- Co4Fe3Ge2 in No. 164, dilute Al impurity: r2SCAN enthalpy of dissolution per Al atom -0.92 eV, solution energy of Al referenced to its chemical potential at saturation -0.12 eV, relaxation volume of the Al solute 0.2 Å³
- CSiV3 in No. 63, dilute Al impurity: r2SCAN enthalpy of dissolution per Al atom -0.21 eV, solution energy of Al referenced to its chemical potential at saturation 0.53 eV, relaxation volume of the Al solute 2.7 Å³
- Ti4C3 in C2/m, dilute Al solute: r2SCAN enthalpy of dissolution per Al atom 1.52 eV, solution energy of Al referenced to its chemical potential at saturation 2.30 eV, relaxation volume of the Al solute -0.5 Å³
- Fe2Si3 in No. 164, dilute Al impurity: r2SCAN enthalpy of dissolution per Al atom -0.36 eV, solution energy of Al referenced to its chemical potential at saturation 0.26 eV, relaxation volume of the Al solute 3.2 Å³
- Ge5Y2 in No. 59, dilute Al impurity: r2SCAN enthalpy of dissolution per Al atom 0.16 eV, solution energy of Al referenced to its chemical potential at saturation 0.35 eV, relaxation volume of the Al solute 1.9 Å³
- C40 NbSi2, dilute Al impurity: r2SCAN enthalpy of dissolution per Al atom -0.14 eV, solution energy of Al referenced to its chemical potential at saturation 0.17 eV, relaxation volume of the Al solute 2.9 Å³
- B2Ir3 in No. 43, dilute Al impurity: r2SCAN enthalpy of dissolution per Al atom -0.76 eV, solution energy of Al referenced to its chemical potential at saturation 1.32 eV, relaxation volume of the Al solute -0.1 Å³
- MgSi in P21/m, dilute Al solute: r2SCAN enthalpy of dissolution per Al atom 0.32 eV, solution energy of Al referenced to its chemical potential at saturation 0.32 eV, relaxation volume of the Al solute 4.6 Å³